Simulation summary

| Crystal | Case | Functional | Remark | E_des of the etch product [eV] |
|---|---|---|---|---|
| (10-14) MgCl2 | reaction Mg(C2H5)* + Cl* → Mg vacancy + MgCl(C2H5)(g) at a top Mg atom (originally bonded to 5 Cl), 1.56 nm² cell | ωB97M-V//r²SCAN+rVV10 | not checked against measurements | 2.86 |
| (100) surface of β-ZrF4 | reaction ZrI3* + F* → Zr vacancy + ZrFI3(g) at a top Zr atom (originally bonded to 6 F), 1.54 nm² cell | ωB97M-V//r²SCAN+rVV10 | not checked against measurements | 2.40 |
| fluorinated (-111) surface of monoclinic ZrO2 with 18.0 F atoms per nm² | reaction Zr(HCOO)3* + F* → Zr vacancy + ZrF(HCOO)3(g) at a top Zr atom (originally bonded to already come out onto the surface, 6.4 Å from its site, and has 6 F), in a rebuilt form of the surface, 1.33 nm² cell | ωB97M-V//r²SCAN+rVV10 | not checked against measurements; includes a rearrangement of the surface; the surface has many rebuilt forms, and lower ones may exist; the surface is metastable, as it has a lower form | 3.95 |
| amorphous-phase HfO2, θ(F) = 6.7 nm⁻² | reaction Hf(hfac)2* + 2 F* → Hf vacancy + HfF2(hfac)2(g) at a top Hf atom (originally bonded to 5 F and 1 O), 1.19 nm² cell | RPBE//r²SCAN+rVV10 | not checked against measurements; crowded by its periodic images; one patch of a glass that a learned potential made; the surface is metastable, as it has a lower form | 0.07 |
| fluorinated α-phase Al2O3(0001) with 10.2 F per square nanometre | reaction Al(HCOO)2* + F* → Al vacancy + AlF(HCOO)2(g) at a top Al atom (originally bonded to 3 F and 3 O), in a rebuilt form of the surface, 1.37 nm² cell | HSE06-D3(BJ)//r²SCAN+rVV10 | not checked against measurements; the starting site has a lower form; the surface has many rebuilt forms, and lower ones may exist | 5.87 |
| α-AlF3(01-12) with one added AlF3 unit | reaction AlCl3* → AlCl3(g) at the added Al atom (originally bonded to 5 F), 1.92 nm² cell | RPBE//r²SCAN+rVV10 | not checked against measurements; a state may be metastable | 1.05 |
| bare (10-10) surface of wurtzite ZnO | reaction Zn(Me2amd)2* + 2 H* (on O) → Zn vacancy holding 2 H + Zn(Me2amd)2(g) (Me2amd = N,N'-dimethylacetamidinate) at a top Zn atom (originally bonded to 3 O), 1.34 nm² cell | ωB97M-V//r²SCAN+rVV10 | not checked against measurements; a state may be metastable; crowded by its periodic images | 4.27 |
| (01-12) InF3 | reaction InCl2* + F* → In vacancy + InFCl2(g) at a top In atom (originally bonded to 6 F), 1.17 nm² cell | ωB97M-V//r²SCAN+rVV10 | not checked against measurements; a state may be metastable | 3.91 |
| (100) HfF4 | reaction Hf(CH3COO)* + 3 F* → Hf vacancy + HfF3(CH3COO)(g) at a top Hf atom (originally bonded to 6 F), 1.52 nm² cell | HSE06-D3(BJ)//r²SCAN+rVV10 | not checked against measurements | 4.09 |
| (10-14) NiCl2 | reaction Ni(PMe3)2* + 2 Cl* → Ni vacancy + NiCl2(PMe3)2(g) at a top Ni atom (originally bonded to 5 Cl), 1.44 nm² cell | rev-vdW-DF2//r²SCAN+rVV10 | not checked against measurements; another spin state is close in energy; its electronic state is in doubt | 1.79 |
| bare β-Ga2O3(010) | reaction GaCl3(NH3)2* + 3 H* (on O) → Ga vacancy holding 3 H + GaCl3(NH3)2(g) at a top Ga atom (originally bonded to 3 O), 1.37 nm² cell | HSE06-D3(BJ)//r²SCAN+rVV10 | not checked against measurements; a state may be metastable; the surface is metastable, as it has a lower form | 3.51 |